First-principles data

Calculations on the (100) surface plane of Ga₃NPSb (space group Imm2) (3.7 Å thick film) with HSE03 yield a calculated bandgap energy of 0.00 eV.
With GGA-PBEsol, we obtain for ZrWCoSi₂ (space group I4̄m2) an E_form of -0.42 eV per atom.
With GGA-PBEsol, we obtain for Pd₁₂Al₃Cd (space group Im3̄m) a mean density of states in a window of roughly ±0.4 eV centred on E_F of 0.777 states/eV per atom.
With GGA-PBEsol, we obtain for Cs₃La₃TeS₅ (space group Cm) an E_form of -1.82 eV per atom.